We ran PET-MAD, on a structure that it relaxed and DFT didn't on a (011) slab of orthorhombic rhodium silicide and found that its adsorption energy E_ads of COOH (structure optimized and energy computed with a machine-learning interatomic potential) is -1.55 eV, its adsorption energy E_ads of HCOO (structure optimized and energy computed with a machine-learning interatomic potential) is -2.13 eV and its adsorption energy difference E_ads(COOH) − E_ads(HCOO) from MLIP relaxations is 0.58 eV.